Simulation summary

hexagonal Ba₃BeSi₃Zn₂ [No. 189] / r2SCAN / mass per unit volume 4.54 g/cc / atomisation energy per atom 3.38 eV per atom / density of states at the Fermi level 0.235 per eV per atom
orthorhombic CaMnO₆SrTi [No. 28] / r²SCAN+U / calculated smallest direct gap 1.03 eV